DFT results

formula	system	functional	remark	result
Mo at the symmetric tilt GB in hcp Ru with boundary plane (20-21) and tilt axis [1-210]	dopant on Ru site, 1.39 dopant atoms/nm²	PBEsol + Landauer transport	the same calculation in r2SCAN missed its lab check on pure metals' clean boundaries; may not be converged	solute-induced increase in specific grain boundary resistance 0.053 fΩ m²; area-normalized resistance 0.525 fΩ m²; average probability of electron reflection 44.0 %; area-normalised Landauer conductance, G/A 0.8370 ×10¹⁵ S/m²
amorphous Ga-Zn mixed oxide with a molar Ga-to-Zn ratio of 2:1	O atom (bonded to 2 Ga and 1 Zn; 3.85 Å from the defect) at an O vacancy holding two H (charge 0; as two H on metals; the missing O was bonded to 3 Ga; nearest metals Ga at 1.9 Å, Ga at 2.0 Å, Ga at 2.4 Å, Ga at 3.3 Å and Ga at 3.4 Å)	HSE06 on r2SCAN geometries	such values missed their lab check; a learned potential made the glass	¹⁷O C_Q 4.54 MHz